Q: What does DFT-PBEsol give for PdInSn [Cmmm, orthorhombic]?
A: The volumetric mass density is 8.884 g cm⁻³, the average nearest-neighbour interatomic distance is 2.809 Å, the unit-cell parameter a is 6.373 Å, the unit-cell edge length b is 12.44 Å, the c-axis lattice parameter is 3.206 Å and the avg. NN distance at the Pd site (11 neighbors) is 2.907 Å.

Task: estimate the DFT (r2SCAN) result for AuGaS<sub>2</sub> [I-42d, tetragonal].
Answer: volumetric mass density 6.493 g cm⁻³, average nearest-neighbour interatomic distance 2.348 Å, unit-cell parameter a 5.652 Å, c-axis lattice parameter 10.59 Å and avg. NN distance at the Au site (4 neighbors) 2.508 Å

As measured, TiRh (Pm-3m) has a = 3.126 Å (CsCl type, 1273 K, X-ray diffraction). As measured, TiRh (phase not stated) has a density of 8.31 g/cm³.
Task: estimate the DFT (r2SCAN) result for CsCl-type TiRh.
Answer: volumetric mass density 8.484 g cm⁻³, average nearest-neighbour interatomic distance 2.676 Å, unit-cell parameter a 3.090 Å and avg. NN distance at the Ti site (8 neighbors) 2.676 Å

Q: What does r2SCAN+D3(BJ) give for InSiTe<sub>3</sub> [R-3, rhombohedral]?
A: The volumetric mass density is 5.582 g cm⁻³, the average nearest-neighbour interatomic distance is 2.568 Å, the unit-cell parameter a is 7.073 Å, the c-axis lattice parameter is 21.66 Å and the average bond length from Si to its 4 closest atoms is 2.459 Å.